| Crystal | Case | Method | Remark | ¹⁷O C_Q [MHz] |
|---|---|---|---|---|
| amorphous InGaZnO₄ with a low mass density of 5.53 g cm⁻³ | O atom (bonded to 3 Ga; 3.93 Å from the defect) at an O vacancy (charge +2; the missing O was bonded to 1 Ga and 2 Zn; nearest metals Zn at 2.2 Å, Ga at 2.3 Å, Zn at 2.5 Å, Zn at 3.1 Å and Ga at 3.7 Å) | LAK on r2SCAN geometries | such values missed their lab check; a learned potential made the glass | 4.38 |